Mo2GeSi3 (Aem2) / PBEsol / atomic volume 13.7 A^3/atom
CrFe3O6 (R3) / r²SCAN / net magnetization 0.80 μB/atom
HfSTe, isolated sheet, strained +0.5% along both in-plane axes / PBE (remark: without LO-TO splitting) / maximum zone-center phonon frequency (no LO-TO splitting) 279 1/cm
MnVAsBi (P3m1), with the lattice vectors of MnVAsSb / PBEsol / net magnetization 0.90 μB/atom
IrNi5Cu2Al8 (Cmmm) / PBEsol / unit cell dimension a 5.827 Å / b-axis lattice constant 8.213 Å / cell parameter along the c axis 8.199 Å / crystal density 7.013 g cm⁻³ / average nearest-neighbor distance 2.497 Å / shortest Cu nearest-neighbour distance 2.513 Å
Ba2TiSnO6 (Fm-3m), under an applied pressure of 8 GPa / optB88-vdW / atomic volume 13.2 A^3/atom
MoSeTe, isolated sheet / WC / theoretical lowest direct bandgap 1.416 eV
Zr3CN (R3c), biaxial ε_∥ = +1%, (10-10) plane / PET-OMAD-S (machine-learned potential) / atomic volume 14.7 A^3/atom